First-principles data

| Compound | Space group | Method | Average first-shell bond length around the Ge site [angstrom] |
|---|---|---|---|
| Ge4S7Te | Pm, #6 | r²SCAN+D3(BJ) | 2.426 |